crystal; space group; method; volume [Å^3/atom]
MgSnO3; Pnma; rigid-ion Morse (force field); 11